Calculated properties

compound, symmetry, method, bulk elastic modulus [GPa]
Pb2Sb2O4BrCl, Amm2, BEEF-vdW, 44
titanium indium sulfide (Ti2InS), R3m, PBEsol, 111
intermetallic CaAg3Au2, Imm2, PET-OMAD-S (machine-learned potential), 96
CsKPdI3Cl, Pm, PBEsol, 10
tantalum vanadium germanide (TaVGe), P-62m, PBEsol, 200
barium gold phosphide (BaAuP), I4_1md, PBEsol, 69
intermetallic Ir2Rh3Al5, P4/mmm, MACE-MPA-0 (machine-learned potential), 224
GaAl2N2As, I-4m2, PET-OMat-S (machine-learned potential), 119